First-principles data

- Co at the (10-11)[1-210] symmetric tilt grain boundary of hcp Ru, most favorable segregation site, 1 solute per 0.66 nm²: r2SCAN meta-GGA shortest Co-Ru distance from the solute 2.49 Å, Bader charge of the Co solute 0.15 e, Hirshfeld magnetic moment of the Co solute 1.49 μB, Voronoi volume of the Co solute 12.7 Å³
- Co substituting for Ru at the Σ3 (111)[1-10] symmetric tilt grain boundary in CsCl-type RuAl, most stable site, one solute atom per 0.62 nm²: r2SCAN meta-GGA shortest Co-Ru distance from the solute 2.31 Å, shortest Co-Al distance from the solute 2.51 Å, Bader charge of the Co solute -1.27 e, Hirshfeld magnetic moment of the Co solute 1.11 μB, Voronoi volume of the Co solute 12.8 Å³